Calculated properties

formula  symmetry  theory  remark  ΔE_f [eV atom⁻¹]
AgSb2  P21/c  DFT-PBEsol  -  0.11
spinel ZnIn2S4  -  MACE-MPA-0 (machine-learned potential)  -  -0.63
TaNbCN  No. 174  rev-vdW-DF2  doubtful: it includes the strain energy of another functional's geometry  -0.80
CdMnSSe  Cm  SevenNet-0 (machine-learned potential)  -  -0.55